Simulation summary

When an O atom (bonded to 3 In and 1 Zn at 2.10 to 2.43 Å) in amorphous InGaZnO4 of low density (4.75 g/cm³) (defect-free, quenched sample 3) is calculated with r2SCAN with semicore states (remark: such values missed their lab check; a learned potential made the glass), the ¹⁷O QCC (C_Q) is 2.95 MHz.

We ran HSE06 on r2SCAN geometries on an O atom (bonded to 1 In and 3 Zn; 2.51 Å from the defect) at interstitial H (charge -1; as H on metal; nearest metals Zn at 1.7 Å, Zn at 1.7 Å, Zn at 1.8 Å, In at 2.9 Å and Zn at 3.3 Å) in amorphous In-Ga-Zn oxide (In:Ga:Zn = 5:1:6) (remark: such values missed their lab check; a learned potential made the glass; usually not the lowest form at this charge; includes a lasting rearrangement of the glass) and found that its ¹⁷O QCC (C_Q) is 2.95 MHz.

We ran LAK on r2SCAN geometries on an O atom (bonded to 2 In and 1 Ga; 3.41 Å from the defect) at interstitial H (charge -1; as a hydroxyl; nearest metals Ga at 2.4 Å, Zn at 2.4 Å, Ga at 2.6 Å, In at 2.8 Å and Zn at 2.9 Å) in amorphous In-Ga-Zn oxide (In:Ga:Zn = 2:2:1) (remark: such values missed their lab check; a learned potential made the glass; it may ionize in a larger cell; metals trap two of the electrons, and in HSE06 such forms are almost never as stable as charge +1) and found that its ¹⁷O QCC (C_Q) is 5.04 MHz.

We ran DFT (r2SCAN) on an O atom (bonded to 2 Ga and 1 Zn; 2.63 Å from the defect) at an O vacancy holding one H (charge -1; as H on metal; the missing O was bonded to 1 In, 1 Ga and 1 Zn; nearest metals Zn at 1.5 Å, Ga at 1.6 Å, In at 2.4 Å, Ga at 3.1 Å and Zn at 3.3 Å) in non-crystalline In–Ga–Zn oxide with [In]:[Ga]:[Zn] = 1:3:2 (remark: such values missed their lab check; a learned potential made the glass; the structure isn't a minimum in HSE06; metals trap two of the electrons, and in HSE06 such forms are almost never as stable as charge +1) and found that its ¹⁷O QCC (C_Q) is 4.15 MHz and its EFG asymmetry parameter η is 0.64.